compound	space group	case	theory	remark	result
amorphous In-Ga oxide (In:Ga = 1:2)	-	In atom (neighbours O at 2.11, 2.14, 2.20, 2.24 and 2.32 Å; H at 1.87 Å; nearest metal Ga at 3.02 Å; 1.87 Å from the defect) at an O vacancy with one H 2.5 Å away (charge 0; as H on metal; the missing O was bonded to 1 In and 3 Ga; the metals nearest to the vacant site are Ga at 1.8 Å, Ga at 2.0 Å, Ga at 2.3 Å, In at 2.6 Å and Ga at 3.2 Å)	r2SCAN	not checked against measurements; a learned potential made the glass; this method's Ga and In couplings were 30 to 70% too small in two measured radicals; the isotropic part lacks core polarization; this form is never the stable one in HSE06	a_iso(¹¹⁵In) -56.2 MHz; smallest-magnitude principal value of the ¹¹⁵In hyperfine tensor -50.9 MHz; principal value of A(¹¹⁵In) with the second-largest magnitude -58.4 MHz; largest-magnitude eigenvalue of the In-115 hyperfine matrix -59.4 MHz
3C-SiC	F-43m	Cu on Si's site, net spin 2 μB at charge +1 and 3 μB at charge 0	r2SCAN	the spin is unsure; such barriers missed their lab check, and real ones can be far lower	classical hole trapping barrier from configuration-coordinate potential energy curves, defect charge 0 before capture 0.01 eV; E_b (Marcus), hole capture, q = 0 0.01 eV